formula, symmetry, system, functional, remark, ΔEf [eV]
Y2AuIn8, Cmmm, "neutral Y-on-In antisite (site 3 of 3), 33-atom cell, from the pure elements", HSE, doubtful: it includes the strain energy of another functional's geometry, -0.39
Ir2Nb5Ta, #115, "neutral antisite Ir on the Ta sublattice, 32-atom cell, μi = μi(pure element)", SOGGA, doubtful: it includes the strain energy of another functional's geometry, 0.30